With DFT (PBEsol), we obtain for AlB₄N₃P₂ (#160) ((0001) in-plane biaxial strain of -1%) a strain energy of 2.988 meV/atom and a mean in-plane stress (negative in compression) of -5.082 GPa.

With DFT (PBEsol), we obtain for Bi₂In₄PSb (#82) (under biaxial strain of +3% in the (001) plane, other dimensions fixed) a strain energy of 16.67 meV/atom and a mean in-plane stress (negative in compression) of 2.483 GPa.